{"compound": "LiCuAl2Se4", "space_group": "I-42m, No. 121", "system": "germanium substitutional on aluminum, substitution level 1/8", "method": "DFT (PBEsol)", "ΔE_sub [eV]": 2.03}
{"compound": "TlMnAsI6", "space_group": "P312, No. 149", "system": "(11-20) face, d_slab = 11.0 Å", "method": "DFT (r2SCAN)", "total magnetic moment per atom [μB/atom]": 0.56}
{"compound": "MgZr3Ir2NiAlGa", "space_group": "Pm, No. 6", "method": "DFT (r2SCAN)", "remark": "doubtful: the k-mesh, or the interpolation on it, may be too coarse", "cell length a [angstrom]": 7.255, "unit cell dimension b [angstrom]": 3.381, "unit-cell edge length c [angstrom]": 7.256}
{"compound": "Ti3NbFe2", "space_group": "P4/mmm, No. 123", "system": "(1 1 0) face, d_slab = 8.3 Å", "method": "DFT (r2SCAN)", "calculated energy gap [eV]": 0.00}
{"compound": "Y3IrPdAgIn3", "space_group": "P3, No. 143", "system": "neutral iridium interstitial, supercell size: 27 atoms, reference: pure elements", "method": "r²SCAN+D3(BJ)", "formation energy [eV]": 1.48}
{"compound": "KAgO2", "space_group": "P2/m, No. 10", "method": "DFT (r2SCAN)", "bulk modulus K [GPa]": 55}
{"compound": "Cs3NaTe4", "space_group": "Immm", "method": "PET-MAD-S 1.6 (machine-learned potential)", "remark": "without LO-TO splitting", "highest optical phonon frequency at Γ [cm^-1]": 187}
{"compound": "Zn2Hg2STe3", "space_group": "Cm, No. 8", "method": "BEEF-vdW", "volume [Å3/atom]": 31.5}
{"compound": "Ga7Te10", "space_group": "R32, No. 155", "system": "indium substitutional on gallium (site 1 of 3), substitution level 1/14", "method": "hybrid DFT (HSE06)", "calculated largest spacing between adjacent energy levels near the Fermi level [eV]": 1.629, "calculated HOMO-LUMO energy gap ΔE_HL [eV]": 1.629}
{"compound": "Ag3AuSn4Sb4", "space_group": "P-43m, No. 215", "method": "DFT (LDA)", "remark": "doubtful: it includes the strain energy of another functional's geometry", "mixing energy relative to AgSnSb and AuSnSb in the F-43m structure [meV atom⁻¹]": 1.557}
{"compound": "BaAuO2", "space_group": "R-3m, No. 166", "system": "(11-20) face, d_slab = 10.4 Å", "method": "SevenNet-0 (machine-learned potential)", "surface energy σ [J/m^2]": 0.40}
{"compound": "Ir3Rh", "system": "film, in (0001) orientation,, thickness of about 11 Å, with substitution of the outermost Ir by Zn", "method": "DFT (PBEsol)", "remark": "doubtful", "electronic density of states near the Fermi level (within about 0.2 eV) [states/eV per atom]": 0.933}
{"compound": "CaPtAuAl2", "space_group": "P4/nmm, No. 129", "system": "(1 0 0) face, d_slab = 6.4 Å", "method": "HISS+SOC", "remark": "doubtful: it includes the strain energy of another functional's geometry", "surface energy σ [J/m^2]": 1.10}
{"compound": "GaAl7Sb7As", "space_group": "Pmm2, No. 25", "method": "DFT (PBEsol)", "electron effective mass m* [mₑ]": 0.08}
{"compound": "SrPt2In2", "space_group": "C2/m, No. 12", "system": "(0 1 0) face, d_slab = 8.8 Å", "method": "hybrid DFT (HSE06)", "work function Φ [eV]": 3.74}
{"compound": "BiAlTe3", "space_group": "P21/m, No. 11", "system": "(0 1 0) face, d_slab = 4.1 Å", "method": "MS0", "remark": "doubtful: it includes the strain energy of another functional's geometry", "surface energy σ [J/m^2]": 0.17}
{"compound": "LaIrAl2", "space_group": "R3m, No. 160", "system": "(11-20) face, d_slab = 10.9 Å", "method": "vdW-DF3-opt2", "calculated energy gap [eV]": 0.00}
{"compound": "Sr3GaO", "space_group": "Pm-3m, No. 221", "system": "neutral gallium-site vacancy, 40-atom supercell", "method": "DFT (r2SCAN)", "electronic density of states near the Fermi level (within about 0.4 eV) [states/eV per atom]": 0.552}
{"compound": "La3ZnIn2", "space_group": "P4/mmm", "system": "(110) surface, 10.6 Å film", "method": "HSE03+SOC", "calculated energy gap [eV]": 0.00}
{"compound": "MgIn9Ga2", "space_group": "P4/mmm, No. 123", "system": "zinc substitutional on gallium, substitution level 1/4", "method": "SOGGA", "remark": "doubtful: it includes the strain energy of another functional's geometry", "ΔE_sub [eV]": 0.30}
{"compound": "KSnF3", "space_group": "R-3", "method": "DFT (PBEsol)", "bulk modulus K [GPa]": 18}
{"compound": "LaIBr", "space_group": "P21/m", "method": "vdW-DF-C09", "volume [Å3/atom]": 34.9}
{"compound": "Sr4CaCdPNBi2", "space_group": "P4mm, No. 99", "method": "DFT (LDA)", "calculated energy gap [eV]": 0.00}
{"compound": "Mn2HfWO8", "space_group": "Cmmm", "system": "(010) surface, 10.5 Å film", "method": "r²SCAN+rVV10", "remark": "not the ground state", "electron affinity χ [eV]": 5.63}
{"compound": "Ti8Ge4AlSnPb2", "space_group": "C2/m, No. 12", "method": "hybrid DFT (HSE06)", "volume [Å3/atom]": 19.0}
{"compound": "BaLaPd2As2", "space_group": "P-3m1", "system": "neutral Pd vacancy, 24-atom cell, from the pure elements", "method": "r²SCAN+SOC", "remark": "doubtful: it includes the strain energy of another functional's geometry", "formation energy [eV]": 1.09}
{"compound": "MgLaNiAl", "system": "film, in (110) orientation,, ≈8-Å-thick layer with the outermost Al substituted by Tl, indices in the ordered crystal's lattice basis", "method": "hybrid DFT (HSE06)", "work function Φ [eV]": 4.02}
{"compound": "Sc3Sb2S", "space_group": "P-3m1", "system": "neutral Sb-on-Sc antisite (next to 6 Sb), 24-atom cell", "method": "mBEEF", "electronic density of states near the Fermi level (within about 0.4 eV) [states/eV per atom]": 0.333}
{"compound": "Sn3Ge4C", "space_group": "P3m1, No. 156", "system": "(11-20) face, d_slab = 10.1 Å", "method": "HISS", "electronic density of states near the Fermi level (within about 0.2 eV) [states/eV per atom]": 0.214}
{"compound": "SiGe", "space_group": "P-4m2", "system": "As substituting for Ge (next to 4 Si), 1 in 32", "method": "WC", "remark": "doubtful: it includes the strain energy of another functional's geometry", "ΔE_sub [eV]": 0.32}
{"compound": "Ru2GaP", "space_group": "P4/mmm, No. 123", "system": "neutral gallium-site vacancy, supercell size: 32 atoms, reference: pure elements", "method": "PET-OMAD-S (machine-learned potential)", "formation energy [eV]": 1.25}
{"compound": "RhPtNiAl3", "space_group": "P4mm, No. 99", "method": "DFT (PBEsol)", "enthalpy of formation [eV atom⁻¹]": -0.90}